First-principles data

At the HSE06 on r²SCAN+rVV10 geometries level, a free-standing (011) film of 8 cation layers cut from polar orthorhombic (Pca21) HfO2 (polar axis c, with 1 × (NH2⁻ added on the positive face and H⁺ added on the negative face) per 37 Å² cell) (remark: not checked against measurements; rough, as the bare film leaves this phase) shows an adsorption energy ΔE_ads of NH3 on the bare slab, normalized per pair of surface charges added (negative if stabilizing) of -0.235 eV. At the LDA on r²SCAN+rVV10 geometries level, a slab model of the orthorhombic Pca21 ZrO2 (001) surface (free-standing, 6 cation layers) (in-plane lattice biaxially strained by -3%, c is the polar axis, negative face decorated with H⁺ and positive face with OH⁻, each at 1 per 25 Å²) (remark: not checked against measurements; rough, as the bare film leaves this phase) shows an adsorption energy ΔE_ads of H2O on the bare slab, normalized per pair of surface charges added (negative if stabilizing) of -1.180 eV. According to one-shot HSE06 on r²SCAN+rVV10 orbitals and geometries, a free-standing (001) film of 2 cation layers cut from polar orthorhombic (Pca21) Hf0.5Zr0.5O2 (polar axis c, Hf and Zr in alternate planes, with 1 × (F⁻ added on the positive face and O replaced by F on the negative face) per 26 Å² cell) (remark: not checked against measurements; it may have no barrier to the lower form; rough, as the bare film leaves this phase; only metastable) has a reaction energy ΔE_r of the bare film with HF, releasing H2O, per pair of charges placed on the faces (negative if exothermic) of -1.170 eV.